Computed values

compound, symmetry, system, theory, remark, result
alpha-quartz SiO2, P3221, "Hf on Si's site next to N on O's site, charge +1, spin 1, about C1 symmetry, nucleus: O with 1 Si at 1.61 Å and 1 Hf at 1.88 Å, 2.86 Å from the atom with the most spin", r²SCAN on HSE06 geometries, -, quadrupolar coupling constant χ of oxygen-17 -2.40 MHz; local spin population from Voronoi analysis 0.020 electrons
MgO, -, "point defect B_O, neutral defect with 3 unpaired electrons, concentration 1 × 10²⁰ cm⁻³", r²SCAN + T-matrix and Boltzmann transport, this method missed its lab check; leaves out scattering by the defect's spin or reorientation, "k_L (T = 300 K, boundary scattering length 20 nm) 17.1 W m-1 K-1; k_L (T = 300 K, boundary scattering length 100 nm) 27.4 W m-1 K-1; k_L (T = 300 K, boundary scattering length 1000 nm) 37.4 W m-1 K-1"
β-Si3N4(0001) with 6.0 NH2 and 6.0 NH per nm², -, "reaction N-Zr(NMe2)3* + NH3 → N-Zr(NH2)(NMe2)2* + HNMe2 (co-reactant's ligand exchange; following N-H* + Zr(NMe2)4 → N-Zr(NMe2)3* + HNMe2; the grafted Zr is bonded to one NH and one NH2 of the surface), 1.50 nm² cell", transition-state theory on ωB97M-V//r²SCAN+rVV10 with a CCSD(T) cluster correction, r2SCAN+rVV10 missed its lab check on barriers, log10 of the rate constant in s⁻¹ from the adsorbed state at 300 °C 3.3; log10 of the rate constant in s⁻¹ from the adsorbed state at 400 °C 4.5
"fluorinated anatase TiO2(101), with 5.2 terminal F and 5.2 bridging F per nm², after adsorbing 5.2 HF per nm²", -, cell area 1.16 nm², r²SCAN+rVV10, "a rebuilt layer, which a real surface needn't reach; from a provisional projection", mean F-Ti ICOHP for added F bonded to 1 Ti -6.70 eV; ICOBI_avg (F–Ti) for added F with 1 F–Ti bonds 1.02
Ag, Fm-3m, "sheared along [001] on (110), cell otherwise free to relax", r2SCAN, -, ΔV/V_0 at shear strain γ = 1.4% 0.0 %; ΔV/V_0 at shear strain γ = 3.5% 0.1 %; ΔV/V_0 at shear strain γ = 7% 0.5 %; ΔV/V_0 at shear strain γ = 10.5% 1.0 %; ΔV/V_0 at shear strain γ = 14% 1.7 %
Si(100)-(2×1):Cl with one Cl on each dimer atom, -, "etch step (*O)2(*SiCl)SiCl + Cl(g) → (*O)(*SiCl)SiCl2 + *O• (Cl• breaking the Si-O back bond, from the Si side; O inserted in two of its back bonds), cell area 1.18 nm²", HSE06-D3(BJ)//r²SCAN+rVV10 with a ωB97M-V cluster correction, not checked against measurements; other bonds change too; without the halogen atom's spin-orbit coupling, ΔE_rxn (separated reactants → product) -1.91 eV
4H-SiC, P63mc, "Mg on Si's site next to interstitial C, on the quasi-cubic site of Si, net spin 0 μB at charge 0 and 1 μB at charge -1", DD-r²SCAN, such values missed their lab check, photoluminescence linewidth at 0 K for recombination of a valence-band hole with the defect in charge state -1 0.37 eV
reaction Ru(C2H5)Cp(CO)2* + O* → Ru(C2H5)(CO)2* + cyclo[CH(O)CHCHCHCH]* on Ru(0001) precovered with 7.5 O per nm², -, A = 1.59 nm², rev-vdW-DF2, "the barrier may be far too high, as the path may not begin at the reactant's lowest pose; the barrier may be too low, as DFT didn't follow the whole path; DFT didn't follow the whole path", "Ru-C separation at the saddle point for the dissociating bond 2.67 angstrom; r(C···O) of the newly forming bond in the transition structure 1.43 angstrom; abs(ν_imag) at the TS, rigid slab 74 cm^-1; net Bader charge of the adsorbate at the transition state -0.83 e; ZPE correction to E_a,fwd -0.09 eV"
aqueous-phase germanium–oxygen bond cleavage by H3PO4 in germanium modeled as the GeH(GeH3)2–OH cluster, -, "1 M etchant, 3 more waters treated explicitly, associative channel", ωB97M-V/C-PCM//B3LYP-D4, "this method missed its lab check; no saddle was found, so a constrained structure stands in for it", "ΔG_TS1 relative to the sum of the isolated reactants (Ge–O bond making, T = 25 °C) 72.0 kJ mol⁻¹"
short-circuited Al(111)/wurtzite Al0.86B0.14N(0001)/Al(111) capacitor, -, "single-domain film of 8 cation layers, minority cations ordered in zigzag chains, sharp interfaces, fcc Al electrodes strained to the film lattice", r²SCAN+rVV10, not checked against measurements; the electrode is strained by up to 5.2%; an electrode reconstructed, zero-field OOP polarization of the mid-film geometry (layered-hexagonal ref.) 138.4 μC cm⁻²; dielectric displacement at the film centre 138.5 μC cm⁻²; ε_zz at the film center (relative to bulk at the same in-plane lattice) 0.1 %
Zr–O bond cleavage in Zr(OH)3-OZr(OH)3 (ZrO2 cluster model) by HO2⁻ in aqueous solution with the anion's O–O bond left intact, -, "3 additional explicit water molecules, 1 M etchant, pathway in which the metal first binds the incoming group", LC-ωPBE-D3(BJ)/SMD//B3LYP-D4, "this method missed its lab check; the change with temperature is unreliable; the metal has fewer neighbors than in many solids, so may react far more easily than its film; the metal may hold too few waters; ωB97M-V's barriers on metals are below measured ones; forms with a further bridge, which can be much lower, were left out", base-10 logarithm of the per-bond Eyring rate in s⁻¹ at 80 °C and an etchant concentration of 1 mol L⁻¹ 6.7
IrCl(CO)3 + SiH2Cl2 → IrH(CO)3 + SiHCl3 (gas-phase ligand exchange), -, -, r²SCAN-D4//ωB97X-D3(BJ), not checked against measurements, ΔH of reaction at 298 K -27.4 kJ mol⁻¹
monoclinic Ga2O3, -, "point defect S_O, threefold-coordinated O site with two octahedral Ga neighbors, charge state +2, S relaxed off-site, no free-carrier scattering, 1×10²⁰ defects/cm³, direction-averaged", HSE06 (partly with r²SCAN force constants) + T-matrix and Boltzmann transport, "the same calculation in r2SCAN missed its lab check on dopants that give free carriers; the defect's scattering is probably a little low; probably a little high, from the phonon mesh", phonon thermal conductivity degradation (T = 300 K) 19 %; additional thermal resistivity at room temperature 15 m K/kW
individual Ga atom on a free-standing 1H-WS2 monolayer in which O occupies one S site of the upper S plane, -, "initial adsorption site, atom arriving from below", r²SCAN+rVV10, this method missed its lab check, z coordinate relative to the sheet's mid-plane -3.47 angstrom
single Co adatom on the Ta(110) surface whose outermost layer is one-quarter Si, -, -, PBEsol, "not checked against measurements; the adatom is metastable, as it's lower once it enters or rearranges the surface; probably depends on the cell's size; the added element's arrangement is assumed", hopping barrier along the easiest diffusion direction 1.272 eV; exchange-mechanism migration barrier of the adatom at the surface 0.501 eV
"Sc,W co-doped antipolar orthorhombic Pbca Hf0.5Zr0.5O2 with 12.5% Sc and 6.25% W on the cation sites", -, "fully relaxed, single Hf13Zr13Sc4W2O64 SQS", LDA, not checked against measurements, shortest cell edge in the pseudocubic setting 4.949 angstrom; intermediate axis length of the pseudocubic unit cell 5.001 angstrom; maximum pseudocubic lattice parameter 5.174 angstrom
2H-MoS2, -, "point defect O_S, 2H polytype, at the measured lattice, charge 0, C3v symmetry, local vibrational mode: the 2nd highest of 3, 2-fold degenerate", HSE06, may lie within the host's longitudinal optical band, harmonic wavenumber 498 cm^-1
one Br atom on free-standing graphene with a divacancy whose 4 rim atoms are replaced by N and O in turn, -, -, r²SCAN+rVV10, r2SCAN+rVV10 missed the one such barrier measured; bonds of the sheet break open; the atom probably desorbs more easily than it passes, activation barrier for migration from the landing site through the 2D layer 3.18 eV
B1 PbS, -, point defect F_S, r²SCAN+rVV10, -, QTAIM charge of the F atom with the defect in the +1 charge state -0.82 e
the reactant complex of the gas-phase ligand exchange CuI + Al(N(CH3)2)3 → Cu(N(CH3)2) + Al(N(CH3)2)2I, -, singlet, ωB97X-D3(BJ), -, Al-I internuclear distance for the bond formed in going from reactants to products 4.39 angstrom; Mayer bond order of the new Al–I bond made by the reaction 0.03
InF3 (01-12), -, "ligand transfer F* + Ga(CH3)3 → CH3* + GaF(CH3)2, which hands CH3 to a top In atom (originally bonded to 6 F), cell area 1.17 nm²", r²SCAN+rVV10, -, "r(C–In) for the newly formed bond, product 2.14 angstrom"
"Ir(111), with a quarter layer of O in fcc hollows (2×2)", -, "band of the symmetric C-H stretch of CH2 bonded to C and Ir (one mode per cell) at the reacting site after the step Ru(EtCp)2 → C14H17Ru* + H* (Ru(EtCp)2 dissociates at a C-H bond of an ethyl's CH3), 1.0 nm² cell", PBEsol, the product may have lower forms, average interatomic distance in the bonds that stretch 1.105 angstrom
Si vacancy–H complex near the Si3N4/Si(001) interface, -, "3.8 Å deep in Si, measured from interface 1", HSE06, one site in one model; the defect moves or rebonds away from this site; includes a wider rearrangement of the stack; the carrier is trapped on other atoms nearby; the passivant doesn't stay bonded at the defect; not checked against measurements, energy required to move the bound H to an interstitial site 8.5 Å into the Si when the Fermi level lies at mid-gap of Si 1.61 eV
bare Cu2O(111), -, "Si atom (in H8NSi3; bonded to 3 H and N) of reacted trisilylamine (split into H8NSi3 (on Cu and O) and H (on Cu)), coverage 0.81 per nm²", PBEsol ΔSCF on r²SCAN+rVV10 geometries, "not checked against measurements; another termination may be more stable; the surface is metastable, as it has a lower form; other products may be lower", "Si 2p3/2 photoelectron binding-energy shift ΔE_b, taking Si bonded to 3 H and N in gaseous SiH3(NSi2H6) as zero -0.84 eV"
"thermal ALD of MoSi2 on Mo/Si-terminated tetragonal MoSi2(110) from MoF5, then SiH4", -, "doses: 10 Pa for 2 s then 100 Pa for 10 s, with 5 s purges", a mean-field microkinetic model on optB88-vdW//rev-vdW-DF2 (worse than guessing on published processes), "this model missed its lab check; growth from the precursor alone may be false; some by-products' volatility is assumed; self-limited growth; the outcome rests on a by-product's vapour pressure, which is very unsure", net per-cycle Mo growth at 200 °C 6.7 atoms/nm²; net per-cycle Si growth at 200 °C 14 atoms/nm²
GaAs, -, "Ga_As-N_As associate, charge +1, spin 1/2, about C1 symmetry, nucleus: Ga with 1 N at 2.03 Å, 1 Ga at 2.46 Å and 2 As at 2.54 to 2.58 Å, 2.46 Å from the atom with the most spin", HSE06, "rough, as it's sensitive to the k-mesh; the isotropic part lacks core polarization", gallium-69 hyperfine parameter along the principal axis of weakest coupling 26.4 MHz; intermediate-magnitude principal value of the ⁶⁹Ga hyperfine tensor 29.8 MHz; gallium-69 hyperfine parameter along the principal axis of strongest coupling 72.0 MHz
solute P atom at the [1-10] symmetric tilt CSL boundary Σ19(331) in FCC Cu, -, "Cu substitutional site, 1.8 Å off the boundary plane, 1 solute/1.11 nm²", r2SCAN, this method missed its lab check, "ΔE_seg (bulk Cu substitutional reference, negative = exothermic segregation) -0.34 eV"
N on O's site near the interface of SiO2 on the polar faces of Al0.25Ga0.75N, -, "1.3 Å into the amorphous SiO2 from interface 1, the metal face, (0001), of Al0.25Ga0.75N against SiO2, at a site bonded to 1 Ga + 2 Si", HSE06, one site in one model; this method missed its lab check, effective correlation energy U for defect charge q = 0 1.41 eV
clean monoclinic HfO2(-111) surface, -, "C atom (in C4H12NSi; bonded to 3 H and C; one of 2 alike) of the adsorbed product of the step SiH2(NEt2)2 → SiH2(NEt2)* + NEt2*, adsorbate coverage of 0.76 per nm²", PBEsol ΔSCF on r²SCAN+rVV10 geometries, "its lab check passed, but had no case like this; the product may have lower forms", "E_B(C 1s) (adsorbate-free surface E_vac = 0, calibrated to one experimental line) 290.19 eV"
Cl in place of Si at the coincidence-lattice heterointerface of C54 TiSi2(001) and N-terminated wurtzite AlN(000-1), -, "one solute atom in 0.79 nm², cells matched 4:9 at the surfaces, in-plane twist 0.1°, AlN strains 2.5% and 1.9%, abc setting ordered shortest to longest", RPBE, "the same calculation in r2SCAN missed its lab check; an idealized interface, with no sites tried inside the AlN; may depend strongly on the coverage; the conductor would break within itself first; the fracture surfaces are metastable", "change in ideal work of separation per segregant atom, Rice-Wang thermodynamic model, segregant on the TiSi2 fracture surface (negative if embrittling) -2.75 eV"
gaseous ZnMe(OiPr), -, name: isopropoxo(methyl)zinc, G0W0@ωB97X-D3(BJ)//ωB97X-D3(BJ), not checked against measurements, "ionization energy of occupied level 8, counted from the highest, degenerate levels grouped 14.6 eV; ionization energy of occupied level 9, counted from the highest, degenerate levels grouped 15.0 eV; ionization energy of occupied level 10, counted from the highest, degenerate levels grouped 15.8 eV; ionization energy of occupied level 11, counted from the highest, degenerate levels grouped 17.0 eV; ionization energy of occupied level 12, counted from the highest, degenerate levels grouped 17.1 eV; ionization energy of occupied level 13, counted from the highest, degenerate levels grouped 19.2 eV"
pristine TiN(100), -, "Cl atom (bonded to Ti of the surface) of the adsorbed product of the step TaCl5 → TaCl4* + Cl*, adsorbate coverage of 0.86 per nm²", r²SCAN on r²SCAN+rVV10 geometries, the product may have lower forms, "initial-state Bader charge of Cl (no core hole) -0.67 e; final-state partial charge on Cl from Bader analysis, including the charge of the core hole -0.01 e; increase in the adsorbate's Bader electron population with the core hole (an overestimate of the charge transfer) 0.51"